* PtSSe (#156), -0.5% uniaxial strain along [11-20]: r2SCAN+D3(BJ) strain averaged over the two transverse directions 0.275 %
* CaSb2RuO6 (R3), -3% uniaxial strain along [0001]: DFT (PBEsol) strain averaged over the two transverse directions 0.319 %
* CuPdZr2 (#123), -1% uniaxial strain along [110]: r2SCAN meta-GGA strain averaged over the two transverse directions 0.432 %
* Al3Ti2Hf2 (#191), +3% uniaxial strain along [1-100]: r2SCAN meta-GGA strain averaged over the two transverse directions -0.539 %